Calculated properties

The point defect Pt_Zr in monoclinic ZrO2 (charge +1, spin 1/2, about C1 symmetry, nucleus: O with 1 Pt at 2.00 Å and 3 Zr at 2.18 to 2.34 Å, 3.93 Å from the atom with the most spin) was studied in r2SCAN on HSE06 geometries (remark: in a test radical the isotropic part was over 25% off the all-electron value), where its ¹⁷O hyperfine coupling (Axx + Ayy + Azz)/3 equals -1.75 MHz and its anisotropic ¹⁷O hyperfine coupling constant b (A∥ = a + 2b) equals -6.64 MHz.
The Y_Hf-C_O complex in ordered Hf0.5Zr0.5O2 (Pc) (polar orthorhombic phase, Hf and Zr in alternate (001) planes, charge 0, spin 1/2, on the O site with 2 Hf and 2 Zr at a mean 2.19 Å, about C1 symmetry, nucleus: O with 2 Zr at 2.03 to 2.17 Å and 1 Hf at 2.11 Å, 2.69 Å from the atom with the most spin) was studied in hybrid DFT (HSE06) (remark: this charge is never the stable one), where its ¹⁷O hyperfine coupling (Axx + Ayy + Azz)/3 equals -12.1 MHz, its anisotropic ¹⁷O hyperfine coupling constant b (A∥ = a + 2b) equals -5.14 MHz, its ¹⁷O quadrupolar coupling constant CQ equals 1.47 MHz, its quadrupole asymmetry parameter equals 0.41, its N↑ − N↓ in the atom's Voronoi cell equals 0.036 electrons and its l = 0 projected spin population in the atom's PAW sphere equals 0.001 electrons.
Within r2SCAN on HSE06 geometries, the Vac_Si-P_Si complex in zircon-type HfSiO4 (charge 0, spin 1/2, about C1 symmetry, nucleus: O with 1 Si at 1.63 Å and 2 Hf at 2.13 to 2.23 Å, 2.66 Å from the atom with the most spin) (remark: in a test radical the isotropic part was over 25% off the all-electron value) is found to have a ¹⁷O hyperfine coupling (Axx + Ayy + Azz)/3 of -8.37 MHz and an anisotropic ¹⁷O hyperfine coupling constant b (A∥ = a + 2b) of -3.80 MHz.
Within r2SCAN on HSE06 geometries, the Si_Y-N_O complex in bixbyite Y2O3 (charge -1, spin 1/2, on the Y site with 6 O at a mean 2.28 Å, about C1 symmetry, nucleus: O with 4 Y at 2.21 to 2.30 Å, 4.17 Å from the atom with the most spin) (remark: this charge is never the stable one; in a test radical the isotropic part was over 25% off the all-electron value) is found to have a ¹⁷O hyperfine coupling (Axx + Ayy + Azz)/3 of -15.5 MHz and an anisotropic ¹⁷O hyperfine coupling constant b (A∥ = a + 2b) of -2.88 MHz.
Within r2SCAN on HSE06 geometries, the Y_Al-La_Al complex in α-Al2O3 (R-3c) (charge +2, spin 1, about C1 symmetry, nucleus: O with 3 Al at 1.88 to 1.97 Å, 1 O at 2.14 Å and 1 Y at 2.52 Å, 7.27 Å from the atom with the most spin) (remark: in a test radical the isotropic part was over 25% off the all-electron value) is found to have a ¹⁷O hyperfine coupling (Axx + Ayy + Azz)/3 of -39.7 MHz and an anisotropic ¹⁷O hyperfine coupling constant b (A∥ = a + 2b) of -37.6 MHz.
Al on Hf's site next to N on O's site in HfO2 (Pca21) (charge +3, spin 1/2, on the O site with 3 Hf at a mean 2.10 Å, about C1 symmetry, nucleus: O with 1 Al at 1.89 Å and 3 Hf at 2.15 to 2.26 Å, 2.59 Å from the atom with the most spin) was studied in hybrid DFT (HSE06) (remark: the electron may be partly the host's own), where its ¹⁷O hyperfine coupling (Axx + Ayy + Azz)/3 equals -0.60 MHz, its anisotropic ¹⁷O hyperfine coupling constant b (A∥ = a + 2b) equals -2.10 MHz, its ¹⁷O quadrupolar coupling constant CQ equals -1.99 MHz, its quadrupole asymmetry parameter equals 0.55, its N↑ − N↓ in the atom's Voronoi cell equals 0.011 electrons and its l = 1 component of the spin population in the atom's PAW sphere equals 0.008 electrons.
C on Si's site next to Hf on Si's site in alpha-quartz SiO2 (P3221) (charge +1, spin 1/2, about C1 symmetry, nucleus: O with 1 C at 1.30 Å and 1 Si at 1.69 Å, 2.74 Å from the atom with the most spin) was studied in PBEsol on HSE06 geometries, where its ¹⁷O hyperfine coupling (Axx + Ayy + Azz)/3 equals -9.11 MHz, its anisotropic ¹⁷O hyperfine coupling constant b (A∥ = a + 2b) equals -2.69 MHz, its ¹⁷O quadrupolar coupling constant CQ equals -8.39 MHz and its N↑ − N↓ in the atom's Voronoi cell equals 0.016 electrons.
Within hybrid DFT (HSE06), the Ti_Mg-F_O complex in rocksalt MgO (charge +1, spin 1, about C4v symmetry, nucleus: O with 6 Mg at 2.09 to 2.10 Å, 4.69 Å from the atom with the most spin, mean of 4 alike) is found to have a ¹⁷O hyperfine coupling (Axx + Ayy + Azz)/3 of -0.39 MHz, an anisotropic ¹⁷O hyperfine coupling constant b (A∥ = a + 2b) of -0.14 MHz, a ¹⁷O quadrupolar coupling constant CQ of -0.03 MHz and a N↑ − N↓ in the atom's Voronoi cell of 0.001 electrons.